DFT results

formula, space group, experiment, functional, static dielectric constant κ
BaTaNbO6, P-1, -, DFT-r2SCAN, 41.9
rubidium cadmium fluoride Rb2CdF4, #139, -, r²SCAN+rVV10, 9.8
hexagonal La2O3, #164, static permittivity 30 (approximate), DFT-r2SCAN, 26.1
Ba2CaB6O12, #148, -, DFT-HSE06, 7.5
lithium tantalum oxide LiTaO2, #194, -, DFT-r2SCAN, 17.8
Bi2TaSbO8, P-1, -, DFT-HSE06, 35.4
terbium copper tin selenide Tb3CuSnSe7, #173, -, DFT-r2SCAN, 16.7
lithium beryllium nitride LiBeN, #129, -, DFT-r2SCAN, 20.6
ReSbO6, R-3, -, DFT-r2SCAN, 31.5
BeB2Se4, #7, -, DFT-r2SCAN, 8.1
KNaLuF5, P-1, -, r²SCAN+rVV10, 7.1
rubidium uranium zirconium oxide Rb2UZrO6, #99, -, DFT-r2SCAN, 25.2
ordered Rb0.25Na0.75MgF3, #26, -, DFT-r2SCAN, 8.9
lithium thorium phosphide Li2ThP2, #164, -, HSE06+D3, 19.2
AgScP2S6, #163, -, r²SCAN+rVV10, 10.0
potassium sodium gallium phosphide K2NaGaP2, #72, -, DFT-r2SCAN, 11.1
potassium barium bromide K2BaBr4, #122, -, r²SCAN+rVV10, 7.1
CaSbS2I, C2/m, -, r²SCAN+rVV10, 27.7
terbium scandium tantalum oxide TbScTa2O8, #3, -, DFT-r2SCAN, 23.5
cubic Rb2GeF6, #225, -, DFT-r2SCAN, 5.0
cesium barium lutetium sulfide CsBa2LuS4, #65, -, r²SCAN+rVV10, 12.7
Rb2Ti3O7, C2/m, -, DFT-r2SCAN, 23.4
Sc2Mo3O12, Ia-3d, -, DFT-r2SCAN, 10.2
cubic Sr2Si, -, -, DFT-r2SCAN, 16.1
potassium platinum telluride K2PtTe2, #71, -, r²SCAN+rVV10, 9.6
barium silver selenide BaAg2Se2, #141, -, r²SCAN+rVV10, 13.7
NaLi2(BF4)3, #63, -, DFT-r2SCAN, 5.6
Pb2OClF, Cmme, -, DFT-r2SCAN, 24.0
Sn3SeS2, #14, -, DFT-r2SCAN, 23.9
Rb3Lu2(AsO4)3, #5, -, DFT-r2SCAN, 9.7
potassium bismuth vanadium oxide KBi2VO6, #146, -, DFT-r2SCAN, 40.8
Mg6SbPN2, I4/mmm, -, DFT-r2SCAN, 32.0